vdW-DF3-opt2 run on YScIr (space group Pnma), (001) surface, 12.8 Å film finished: electron work function = 3.28 eV
r2SCAN run on (100) tetragonal CaPdAgSi2 surface (space group I-4m2), slab thickness = 4.2 Å finished: electron work function = 3.63 eV
r2SCAN+SOC run on (010) orthorhombic Zr4TiZn surface (space group Cmmm), slab thickness = 12.9 Å finished: electron work function = 3.87 eV
r2SCAN+rVV10 run on monoclinic HfSnS2Te2 (space group P2/m), sheet, 1L (remark: doubtful) finished: electron work function = 5.47 eV
HSE06 run on (100) tetragonal LaYBi surface (space group P4/nmm), slab thickness = 6.9 Å finished: electron work function = 3.10 eV
r2SCAN run on (10-10) hexagonal Mg2Ga surface (space group P-62m), slab thickness = 4.7 Å finished: electron work function = 4.08 eV
HSE06 run on (11-20) hexagonal La2PdAgGe2 surface (space group P-6m2), slab thickness = 4.4 Å finished: electron work function = 3.88 eV
r2SCAN run on (110) tetragonal Y5RhAu4 surface (space group P4/mmm), slab thickness = 10.0 Å finished: electron work function = 3.35 eV
r2SCAN run on (100) orthorhombic Ta2SnSe4 surface (space group Imm2), slab thickness = 5.1 Å finished: electron work function = 4.58 eV
r2SCAN+SOC run on (10-10) hexagonal Mg3Y3PtSi2 surface (space group P-62m), slab thickness = 18.6 Å finished: electron work function = 2.90 eV
r2SCAN+rVV10 run on (110) cubic MnRh2Ga surface (space group Fm-3m), slab thickness = 4.2 Å finished: electron work function = 4.73 eV
mBEEF run on MgScNi (space group Cmcm), (001) surface, 9.4 Å film finished: electron work function = 3.50 eV
AM05 run on (001) triclinic LaNiCu2 surface (space group P-1), slab thickness = 12.0 Å finished: electron work function = 3.44 eV
PBEsol run on (100) monoclinic Ca2Ag3In2 surface (space group C2/m), slab thickness = 15.3 Å finished: electron work function = 3.37 eV
r2SCAN+SOC run on TaW2Mo (space group Immm), (010) surface, 6.7 Å film finished: electron work function = 4.81 eV
LDA run on (100) tetragonal USbS surface (space group P4/nmm), slab thickness = 4.0 Å finished: electron work function = 4.38 eV
WC run on (110) tetragonal Zr4NO surface (space group I4_1md), slab thickness = 5.4 Å finished: electron work function = 2.81 eV
PBEsol run on Sc3GeS2, (001) film, approx. thickness: 11 Å, orientation: {110} (parent cubic basis), substitution: Ga for outermost Sc finished: electron work function = 4.96 eV
HSE06 run on (10-10) rhombohedral Sc4Pd2CuIn surface (space group R-3m), slab thickness = 6.8 Å finished: electron work function = 3.44 eV
PBEsol run on Pd3Ni, (0001) film, slab thickness of about 9 Å finished: electron work function = 5.28 eV
r2SCAN run on PtAu4Ag (space group Cmc21), (010) surface, 14.8 Å film (remark: doubtful: the cells may differ in a second way, such as a distortion that only some of them made, so their differences needn't come from the stated change) finished: electron work function = 5.04 eV
PBEsol run on (100) tetragonal YRh3P surface (space group I4mm), slab thickness = 3.9 Å finished: electron work function = 4.25 eV
r2SCAN+rVV10 run on (0001) hexagonal CrRh2 surface (space group P6_3/mmc), slab thickness = 6.4 Å (remark: doubtful) finished: electron work function = 4.76 eV
HSE06 run on (11-20) trigonal Zr2Ni3CuGa2 surface (space group P3m1), slab thickness = 4.1 Å finished: electron work function = 4.25 eV
PBEsol run on MgIrZn, (110) film, about 9 Å thick finished: electron work function = 4.45 eV
PBEsol run on GdCu (space group Pm-3m), (110) surface, 14.6 Å film finished: electron work function = 3.11 eV
HISS run on (100) orthorhombic LaPdSn2 surface (space group Cmcm), slab thickness = 9.0 Å finished: electron work function = 3.76 eV
r2SCAN+D3(BJ) run on Ta2BSe2 (space group R-3m), sheet, 2 layers (remark: doubtful) finished: electron work function = 5.30 eV
v2-sregTM run on (10-10) trigonal MgLaPd2Ge2 surface (space group P-3m1), slab thickness = 11.2 Å finished: electron work function = 4.40 eV
HSEsol run on Pd8InGa2 (space group Immm), (001) surface, 18.2 Å film finished: electron work function = 4.91 eV
MS0 run on Ta (space group P63/mmc), (0001) surface, 13.7 Å film finished: electron work function = 3.24 eV [lab value: Ta (Im-3m): work function = 4.15 eV (polycrystal, preferred literature value)]
r2SCAN+SOC run on (100) tetragonal Y4AsTe3 surface (space group I4/mmm), slab thickness = 9.0 Å finished: electron work function = 2.80 eV